DFT results

Q: What does ωB97M-V//ωB97X-D3(BJ) give for the gas-phase ligand exchange WF6 + BCl3 → WClF5 + BCl2F (remark: not checked against measurements)?
A: The reaction enthalpy at 298 K is -18.9 kJ/mol, the Gibbs energy of reaction at 100 °C and 1 bar is -27.5 kJ/mol, the Gibbs energy of reaction at 200 °C and 1 bar is -29.7 kJ/mol, the Gibbs energy of reaction at 300 °C and 1 bar is -31.9 kJ/mol and the Gibbs energy of reaction at 400 °C and 1 bar is -34.0 kJ/mol.

Task: estimate the PW6B95-D3(BJ)//ωB97X-D3(BJ) result for the gas-phase reaction Si(CH3)2(N(CH3)2)2 + Si(NH2)4 → Si(CH3)2(N(CH3)2)(NHSi(NH2)3) + HN(CH3)2 (second reactant: a molecular model of an amino group; surface modeled: silicon nitride) (remark: not checked against measurements).
Answer: reaction enthalpy at 298 K -16.1 kJ/mol